DFT results

We ran PBEsol on MoPd<sub>5</sub>(10-10) surface in P-62m, No. 189 (t<sub>film</sub> = 16.5 Å) and found that its electronic density of states near the Fermi level (within about 0.2 eV) is 1.010 states/eV per atom. When alpha-AgVO<sub>3</sub>(001) surface (t<sub>film</sub> = 10.6 Å) is calculated with LDA+U, the ionization potential is 7.08 eV. We ran r2SCAN on Sb substituting for Te in KTlTe2 in I4/mcm (1 in 16) and found that its net μ<sub>spin</sub> per cell is 1 μ_B and its largest local magnetic moment (spin contribution) is 0.442 μ_B. We ran revTPSS on a neutral native Sb interstitial (Sb<sub>i</sub>) in SnSb<sub>11</sub> in P3m1, No. 156 (48-atom cell, Sb-rich growth conditions) (remark: doubtful: it includes the strain energy of another functional's geometry) and found that its E<sub>f</sub> is 1.81 eV. We ran BEEF-vdW on Ni12In2AlGa in I4/mmm (remark: doubtful: it includes the strain energy of another functional's geometry) and found that its E<sub>form</sub> is -0.18 eV atom⁻¹. When the neutral C interstitial (C<sub>i</sub>) in MnFe<sub>6</sub>CoB<sub>4</sub> in Cmm2, No. 35 (36 atoms/cell) is calculated with r2SCAN+rVV10, the electronic density of states near the Fermi level (within about 0.4 eV) is 0.469 states/eV per atom, the spin polarization P close to the Fermi level is -34.52 %, the net μ<sub>spin</sub> per cell is 52.25 μ_B and the largest local magnetic moment (spin contribution) is 2.798 μ_B. When Rb2MgCrH6 in P-3m1 is calculated with LDA, the volume per atom is 14.7 Å3/atom. When substitutional In on the Ge site (In<sub>Ge</sub>) in inverse Heusler Mn<sub>2</sub>CoGe (substitution level 1/8) is calculated with r2SCAN (remark: doubtful: the run may have ended in a false, metastable or unconverged electronic or spin state), the ΔE<sub>sub</sub> is 0.22 eV.